compound  symmetry  functional  orientationally averaged effective hole mass (harmonic average) [m₀]
SiSe2  C2  DFT (PBE)  1.196